First-principles data

r2SCAN+rVV10 predicts that the α2-Ti3Al(0001)/cubic ScPd3(111) interface has a work of separation of 4.45 J/m², a shortest distance across of 2.68 Å and a contact potential of -0.108 eV.